Task: estimate the HSE06 on r²SCAN geometries result for beta-Ga$_{2}$O$_{3}$ (C2/m) containing 1.6×10²¹ tellurium atoms per cubic centimeter in place of 4.17% of its gallium atoms (ordered array of neutral impurities, 6 nearest-neighbor O, pure host's r2SCAN lattice, local symmetry C$_{s}$, spin-orbit coupling neglected) (remark: not checked against measurements; another form is close in energy, and other methods may prefer it).
Answer: mean energy of the majority-spin Te p level in the conduction band (above the valence band edge) 6.62 eV, bottom of the majority-spin Te p level in the conduction band (above the valence band edge) 6.28 eV, top of the majority-spin Te p level in the conduction band (above the valence band edge) 6.91 eV, filling of the majority-spin Te p level in the conduction band 0.0 % and share on Te of the majority-spin Te p level in the conduction band 41 %